MACE-MPA-0 (machine-learned potential) predicts that GdCoGe$_3$ (Fmm2, orthorhombic) has a volume per atom of 18.0 Å³/atom.